{"formula": "amorphous SiO2 slab bearing 4.1 OH per square nanometer of surface", "case": "band of the rock of CH2 bonded to C and N (mixed with the rock of CH3 bonded to C; 2 modes per cell) at the reacting site after the step O-H* + O-Hf(NEtMe)3* → (O)2Hf(NEtMe)2* + HNEtMe (earlier: Hf(NEtMe)4 binds at O-H and loses NEtMe as HNEtMe), 1.5 nm² per periodic cell", "xc": "DFT (PBEsol)", "remark": "not checked against measurements; one small patch, and a learned potential made the glass; the product may have lower forms", "I_IR per cell (E ⊥ surface) [km/mol]": 0.7}